Calculated properties

HSE06+D3 predicts that BiSbSSeTe (Pm, monoclinic) has a ΔH_mix relative to Sb2SSeTe (P21/m) and Bi2SSeTe (P21/m) of 3.139 meV/atom.